Calculated properties

formula; symmetry; functional; largest atomic magnetic moment [μB]; magnetic polarization J [T]; absolute spin polarisation at the Fermi level [%]; energy change from FM to the most stable non-FM ordering [meV per magnetic atom]
ordered CoGa₀.₂₅Al₀.₇₅; #229; DFT (r2SCAN); 0.65; 0.00; 0.00; -8